When hexagonal Sb3OS3 (space group #176) is calculated with r²SCAN+rVV10, the theoretical density is 4.75 g/cm3, the signed distance to the hull of all other phases (positive above) is 168 meV atom⁻¹, the cohesion energy is 3.31 eV atom⁻¹ and the Fermi-level density of states is 0.18 per eV per atom. When Ta2Cr2C3 (space group R-3m) is calculated with DFT (r2SCAN), the mean imaginary relative permittivity ε″ due to interband transitions in the 800–2500 nm range is 46.1, the spectrally averaged (700–1350 nm) volume-normalised absorption of a small nanosphere in water is 3.28 μm² per μm³ and the spectrally averaged (400–700 nm) volume-normalised absorption of a small nanosphere in water is 15.0 μm² per μm³. When tetragonal GaInCuAgTe4 (space group #82) is calculated with AMSET (on r²SCAN's bands), the electron mobility in the photodiode is 3135.6 cm²/(V s) and the mobility μ_p of holes in the photodiode material is 147.3 cm²/(V s). We ran DFT (r2SCAN) on tetragonal ZnIn2O4 (zinc indate) (space group #91) (temperature: 300) and found that its κ_L,c(300 K) from DFT (r2SCAN) + phonon BTE is 10.44 W m-1 K-1. We ran hybrid DFT (HSE06) on Sr2CeO4 (space group Pbam) and found that its calculated bandgap energy is 4.28 eV. We ran DFT (r2SCAN) on Y4BTe3 (space group Cmmm) and found that its V/N is 27.2 Å³ per atom. When monoclinic BiTeSe (space group #12) is calculated with r²SCAN, intrinsic part, bands filled at 300 K, the spin Hall conductivity (r2SCAN) is -7 ħ/e S/cm and the unconventional spin Hall conductivity (r²SCAN, spin polarisation along the spin flow) is 61 ħ/e S/cm. When trigonal Al2ZnAu2 (space group #164) is calculated with DFT (r2SCAN), the theoretical density is 9.87 g/cm3, the signed distance to the hull of all other phases (positive above) is 21 meV atom⁻¹, the cohesion energy is 3.46 eV atom⁻¹ and the Fermi-level density of states is 0.26 per eV per atom. We ran r²SCAN+D4 on δ-gallium selenide (remark: without LO-TO splitting) and found that its highest optical phonon frequency at Γ is 310 cm⁻¹. Experiment gives GaSe (ε, P-6m2) a highest zone-centre phonon of 308 cm⁻¹ (298 K, A1' mode, Raman). When rhombohedral Sr2PCl (space group #166) is calculated with r²SCAN+rVV10, the heat of formation is -1.98 eV atom⁻¹. We ran DFT (r2SCAN) on hexagonal CuMg4La (space group #189) and found that its theoretical density is 3.57 g/cm3, its signed distance to the hull of all other phases (positive above) is 11 meV atom⁻¹, its cohesion energy is 2.57 eV atom⁻¹ and its Fermi-level density of states is 0.64 per eV per atom. We ran DFT (r2SCAN) on orthorhombic Zn3AuSr4 (space group #25) and found that its G-modulus is 11 GPa and its E is 28 GPa. We ran DFT (r2SCAN) on tetragonal MoTi2 (space group #139) and found that its V/N is 16.5 Å³ per atom. We ran Boltzmann equation in r²SCAN on ilmenite-type LiNbO3 (space group R-3) and found that its wave-like tunneling fraction of the lattice thermal conductivity at room temperature from the Boltzmann transport equation with r2SCAN is 19.38 %, its κ_L anisotropy (max/min) at room temperature from the r²SCAN phonon BTE is 1.38, its lowest principal lattice thermal conductivity at room temperature from the phonon Boltzmann equation with r2SCAN force constants is 2.31 W m-1 K-1, its r2SCAN BTE mode-averaged phonon linewidth normalized by frequency at room temperature is 7.49 % and its average κ_L (r2SCAN, 300 K) is 2.89 W m-1 K-1. In experiments on LiNbO3 (R3c), the thermal conductivity is 4.6 W/(m K). We ran Eliashberg theory (on r²SCAN's linear response, with PBEsol's spin-orbit correction) on trigonal Al4HfC4 (space group #164) and found that its r2SCAN electronic specific heat coefficient γ, including any spin-orbit correction is 2.32 mJ/(mol K²), its anisotropic Eliashberg Tc with the r2SCAN functional (incl. SOC correction, if any) is 0.1 K, its electron-phonon coupling constant λ is 0.26, its isotropic Migdal–Eliashberg critical temperature is 0.0 K, its electron–phonon coupling constant times mean square phonon energy (r2SCAN, including any spin–orbit correction) is 585 meV² and its ω_log (r2SCAN, with any SOC correction) is 33.3 meV. We ran r²SCAN+rVV10 on orthorhombic NdOSe (space group #64) and found that its theoretical density is 6.71 g/cm3 and its signed distance to the hull of all other phases (positive above) is 32 meV atom⁻¹. When trigonal V3Na3O8 (space group #147) is calculated with r²SCAN+DMFT at 600 K with no U on the anions, paramagnetic, at long wavelengths, the DMFT refractive index n in the long-wavelength limit is 2.19. We ran Ziman's formula (on r²SCAN's electron-phonon coupling, with PBEsol's spin-orbit correction) on tetragonal BiNi2Sr5 (space group #140) and found that its temperature coefficient of the phonon-limited resistivity at room temperature (r2SCAN, with any spin-orbit correction) is 0.339 % per K. We ran linear response in r²SCAN on tetragonal RhRbP (space group #129) and found that its electron-phonon coupling constant λ is 0.25. We ran hybrid DFT (HSE06) on monoclinic Dy2Te4O11 (space group #15) and found that its static dielectric constant κ is 21.5. We ran DFT (PBEsol) on orthorhombic NiYC2 (space group #38) and found that its heat of formation is -0.41 eV atom⁻¹. When orthorhombic U2Ba2O7 (space group #74) is calculated with r²SCAN+U, the r2SCAN+U BTE phonon MFP at 50% thermal conductivity accumulation at room temperature is 3.4 nm and the four-phonon scattering fraction for heat-carrying modes at room temperature from the Boltzmann transport equation with r2SCAN+U is 17.7 %. When TlPb (space group P4/mmm) is calculated with DFT (r2SCAN), the heat of formation is 0.00 eV atom⁻¹. We ran DFT (r2SCAN) on cubic Co2LiS4 (space group #227) and found that its G-modulus is 11 GPa and its E is 32 GPa.